First-principles data

reaction BBrI(g) + e⁻ → BBr⁻(g) + I(g); B2GP-PLYP-D3(BJ)//ωB97X-D3(BJ) (remark: not checked against measurements); 0 K thermochemical threshold energy 1.87 eV
dissociative ionization of gaseous Bi(NH2) by electron impact yielding Bi⁺ + NH2 + 2 e⁻; B2GP-PLYP-D3(BJ)//ωB97X-D3(BJ) (remark: not checked against measurements; an atom's spin-orbit lowering may be too small); 0 K thermochemical threshold energy 9.25 eV
gas-phase dissociative ionization e⁻ + Zr(NH2)(NMe2) → Zr(NMe2)⁺ (rearranged) + NH2 + 2 e⁻; CCSD(T)//ωB97X-D3(BJ) (remark: not checked against measurements; a ground state's spin is unsure); 0 K thermochemical threshold energy 10.08 eV
gas-phase dissociative electron attachment e⁻ + InCl2(OMe) → InCl2⁻ + OCH3; CCSD(T)//ωB97X-D3(BJ) (remark: not checked against measurements); 0 K thermochemical threshold energy -0.37 eV